DFT results

Calculations on a (10-11) film of Mg$_8$Ag$_6$Sn (≈13-Å-thick layer with the outermost Ag substituted by Li, indices in the ordered crystal's lattice basis) with HSE12s yield a D(E) averaged from about 0.2 eV below to about 0.2 eV above E$_F$ of 0.354 states/eV per atom.

Calculations on a sheet of Hf2TaS4Se2 (C2/m) (2 layers) with LDA yield a D(E) averaged from about 0.2 eV below to about 0.2 eV above E$_F$ of 0.345 states/eV per atom.